First-principles data

[DFT (r2SCAN)] Ga5AlPSb5 in P1, No. 1, neutral Sb-site vacancy (site 3 of 5), 24-atom supercell, referenced to the pure elements (remark: doubtful): E_f = 2.7 eV
[DFT (r2SCAN)] WCo2Al in P4/mmm, No. 123, Cr dopant on a W site, on 1 of 8 sublattice sites: lattice parameter a = 2.692 Å, c lattice constant = 6.557 Å, mean dopant-site bond length (CN = 12) = 2.597 Å, relative variation of the volume per atom = -1.049 %